Calculated properties

Task: estimate the r2SCAN+rVV10 result for monoclinic (P21/c) HfO2 with Ce on 6.25% of the cation sites (clamped to the polar phase's (111) plane at +2% biaxial strain, in its own lowest orientation, one quasi-random Hf30Ce2O64 cell).
Answer: effective number of nearest neighbors of Ce 6.6, mean bond length at Ce sites 2.247 angstrom, effective number of nearest neighbors of Hf 6.7, mean bond length at Hf sites 2.128 angstrom, effective number of nearest neighbors of O 3.4 and mean bond length at O sites 2.130 angstrom

Q: What does r2SCAN+rVV10 give for polar o-Hf0.5Zr0.5O2 with 6.25% of the cations replaced by Ce ((111) layer biaxially strained by 0%, one Hf15Zr15Ce2O64 quasirandom cell, no configurational averaging)?
A: The effective number of nearest neighbors of Ce is 6.7, the mean bond length at Ce sites is 2.264 angstrom, the effective number of nearest neighbors of Hf is 6.8, the mean bond length at Hf sites is 2.136 angstrom, the effective number of nearest neighbors of Zr is 6.7 and the mean bond length at Zr sites is 2.148 angstrom.